Computed values

Compound & Space group & System & Method & Remark & Result \\
\hline
(110) Ba$_5$GaZn$_4$ surface & P4/mmm & 8.5-Å-thick slab & hybrid DFT (HSE06) & doubtful & density of states within about 0.2 eV of the Fermi level 0.720 states/eV per atom \\
RhPdIn2 & P4/mmm & neutral C interstitial, 32-atom cell & DFT (r2SCAN) & - & density of states within about 0.4 eV of the Fermi level 0.379 states/eV per atom \\
MnFeCoPd & P4mm & - & GAM & - & density of states within about 0.2 eV of the Fermi level 0.899 states/eV per atom; mean Fermi velocity 2.526 10⁵ m/s; spin polarisation near the Fermi level -68.70 %; largest spin moment on one atom 3.538 μB \\
CGe$_3$Si$_2$Sn$_2$ & Cmm2 & neutral vacant C site (next to 4 Sn), vs. pure elements, 32 atoms/cell & PET-OMAD-S (machine-learned potential) & - & formation energy -1.4 eV \\
Bi$_2$Ca$_3$HNa & Immm & - & PET-OMat-S (machine-learned potential) & - & shear modulus (Hill average) 24.24 GPa; Young's modulus (Hill average) 58.41 GPa; Poisson's ratio (Hill average) 0.205; longitudinal speed of sound in a polycrystal 3.650 km/s; transverse speed of sound in a polycrystal 2.224 km/s; elastic Debye temperature 243.1 K \\
(100) Ru$_5$V$_3$ surface & Pbam & 10.4-Å-thick slab & DFT (PBEsol) & - & surface energy 3.3 J/m² \\
(10$\bar{1}$0) Ni$_5$Si surface & P$\bar{6}$2m & 7.3-Å-thick slab & hybrid DFT (HSE06) & doubtful: it includes the strain energy of another functional's geometry & surface energy 2.3 J/m² \\
(10$\bar{1}$0) F$_6$GeK$_2$Mn surface & R$\bar{3}$ & 7.0-Å-thick slab & PBEsol+U & - & largest spin moment on one atom 4.656 μB \\